Calculated properties

* substrate-free HfO₂ film with a thickness of 8 cation layers, cut parallel to the (101) plane of the polar Pca21 crystal, polar axis along c, 2 O per surface replaced by 2 F each, per 36 Å² cell: PBEsol on r²SCAN+rVV10 geometries (remark: not checked against measurements; it may have no barrier to the lower form; only metastable) vacuum level on the side the polarization points toward minus that on the opposite side -1.48 eV
* AlN [P63mc], ordered alloy with Y on 1 of 2 Al sites, wurtzite structure, neutral AlYN2 cell of symmetry P3m1, Y fills whole (0001) planes, in tension along [0001], other stresses relaxed: r2SCAN meta-GGA σ_true (tension, ε = 1%) 1.47 GPa, σ_true (tension, ε = 2.5%) 3.92 GPa, σ_true (tension, ε = 5%) 8.49 GPa, σ_true (tension, ε = 7.5%) 13.4 GPa, σ_true (tension, ε = 10%) 18.1 GPa, σ_true (tension, ε = 12.5%) 22.2 GPa